{"formula": "NiGaSn", "sg": "R-3m, no. 166", "xc": "PBEsol", "formation energy [eV/atom]": -0.28}
{"formula": "Hf3Ta2Si3", "sg": "P63/mcm, no. 193", "xc": "r2SCAN", "formation energy [eV/atom]": -0.78}
{"formula": "GaSnSbO6", "sg": "Cmmm, no. 65", "xc": "r2SCAN", "formation energy [eV/atom]": -1.82}
{"formula": "TlInP2", "sg": "I-42d, no. 122", "xc": "r2SCAN+rVV10", "formation energy [eV/atom]": -0.09}
{"formula": "Pt4Br7F9", "sg": "P2, no. 3", "xc": "rev-vdW-DF2", "formation energy [eV/atom]": -0.88}
{"formula": "Mg4Rh7Ge6", "sg": "Im-3m, no. 229", "xc": "r2SCAN", "formation energy [eV/atom]": -0.59}
{"formula": "SnMo6S8", "sg": "R-3, no. 148", "xc": "r2SCAN", "formation energy [eV/atom]": -0.75}
{"formula": "TaMo7PdAu3", "sg": "C2/m, no. 12", "xc": "r2SCAN", "formation energy [eV/atom]": 0.02}
{"formula": "TaN", "sg": "P63/mmc, no. 194", "xc": "r2SCAN", "formation energy [eV/atom]": -1.30, "lab value": "TaN (phase not stated): formation enthalpy = -250.8 kJ/mol, or -1.2998 eV/atom (298.15 K)"}
{"formula": "Fe2CoNi3", "sg": "P4/mmm, no. 123", "xc": "r2SCAN", "formation energy [eV/atom]": -0.06}
{"formula": "RbK3Li12Nb16O32", "sg": "P-3m1, no. 164", "xc": "r2SCAN", "formation energy [eV/atom]": -2.52}
{"formula": "Nb4Si3P5", "sg": "P-42m, no. 111", "xc": "r2SCAN", "formation energy [eV/atom]": -0.71}